monoclinic gallium oxide, C–C defect pair (CO–CO) | DFT-r2SCAN (remark: C_O–C_O(+4) may not be converged; the host may rearrange around C_O–C_O(+4)) | association energy (C$_{\mathrm{O}}^{0}$ + C$_{\mathrm{O}}^{+4}$ → (C$_{\mathrm{O}}$-C$_{\mathrm{O}}$)$^{+4}$, positive means attraction): 2.31 eV
N4 Sc1 Zr5 (001) surface in C2/m, outermost layer a half-occupied layer of Zr, subsurface Zr and N | DFT-r2SCAN | directionally averaged tensile surface stress: 1.0 N/m
Ca2 O8 Pt3 in R$\bar{3}$m, substitutional Y on the Ca site (YCa) | r2SCAN with HSE06 band edges (remark: further charges may be stable) | 0–0 transition energy for hole capture starting from charge state 0: 1.96 eV | reorganization energy for hole capture by the q = 0 defect: 0.94 eV | average phonon energy ⟨ħω⟩ for hole trapping at a defect of charge 0: 44 meV | lower-bound Huang-Rhys factor for capture of a hole by the defect with charge 0: 21.2 | classical hole capture barrier (q = 0): 0.28 eV | luminescence peak if a centre of charge 0 captures a hole radiatively: 1.02 eV
Zn2Sn2AsP3 in C2 | r2SCAN with HSE06 band edges | p-type Fermi-level pinning energy relative to the valence band maximum: -0.06 eV | n-type doping limit below the CBM: 0.11 eV